Simulation summary

[r2SCAN+U] SrCu₂O₄ (Ibam): total magnetic moment per atom = 0.00 μB/atom
[Boltzmann equation in the hybrid HSE06] Zn₂HfTiN₄ (Pc): ratio of largest to smallest principal lattice thermal conductivity at room temperature from the phonon Boltzmann equation at the HSE06 level = 1.16, smallest principal value of the lattice thermal conductivity tensor at room temperature (HSE06) = 5.00 W m-1 K-1, average phonon broadening relative to mode frequency at room temperature from the BTE with the HSE06 hybrid functional = 3.30 %, mean phonon thermal conductivity at room temperature from Boltzmann transport with the HSE06 hybrid functional = 5.49 W m-1 K-1
[DFT-HSE06] MgZrN₂ (P3m1): total magnetic moment per atom = 0.00 μB/atom
[DFT-HSE06] titanium(IV) oxide (TiO₂) (C2/m): calculated direct gap Eg^dir = 4.69 eV [experiment: TiO2 (anatase, I41/amd): smallest direct gap = 3.5 eV]
[DFT-r2SCAN] (100) Ca₃Al₂Sb₄ surface (Pnnm) (remark: may be polar): surface energy σ = 0.61 J/m^2
[DFT-HSE06] RbMn4O8 (Cm): calculated band-gap energy = 2.04 eV
[Boltzmann equation in PET-MAD, on a structure that the potential relaxed and DFT didn't] LiAgBi₂Se₄ (Imma), temperature: 300: MLIP-BTE average phonon linewidth normalized by frequency at room temperature = 20.99 %
[r2SCAN+rVV10] Pd₃P₄S₂ (Pbca): V/N = 17.6 Å3/atom
[r2SCAN+U] NbMoO₄ (P4̄2₁m): K0 = 219 GPa
[DFT-r2SCAN] SiO2 (Ia-3): shear modulus = 50 GPa, E-modulus = 113 GPa [experiment: SiO2 (amorphous, fused quartz): Young's modulus = 70 GPa; SiO2 (amorphous, vitreous): shear modulus = 31 GPa (298 K)]
[DFT-r2SCAN] HfB12 (Fm-3m): formation energy from the elements = -0.20 eV per atom
[DD-RSH-CAM with spin-orbit coupling] BaMg(TeO₃)₂ (R3̄): calculated band-gap energy = 5.20 eV
[r2SCAN+U] Zr₂TiO₃ (P6̄2m): ferromagnetic stabilization energy relative to the lowest competing magnetic order = -86 meV per magnetic atom
[r2SCAN+U, with HSE06's ε∞] Ba₂NiUO₆ (Fm3̄m): static relative permittivity = 16.3
[DFT-r2SCAN] Ba₂CeO₄ (P6̄2m): total magnetic moment per atom = 0.00 μB/atom
[r2SCAN+rVV10] Sr₃MoO₅ (P4/mmm): calculated band-gap energy = 0.00 eV